DFT results

TaAcO4 (C2/c, #15)
functional: r2SCAN, of the electrons alone, at long wavelengths
birefringence: 0.085
refr. index: 2.016

KGdCuWO6 (P21)
functional: r²SCAN
largest local moment: 6.84 μB
magnetisation μ_0M: 0.00 T
min(E_non-FM) − E_FM: -7 meV per magnetic atom